Computed values

r2SCAN with semicore states gives an O atom (bonded to 2 Ga and 1 Zn at 1.85 to 2.11 Å) in InGaZnO4 (amorphous) (quenched structure 3, no defects) (remark: such values missed their lab check; a learned potential made the glass) a quadrupole coupling C_Q of ¹⁷O of 4.95 MHz.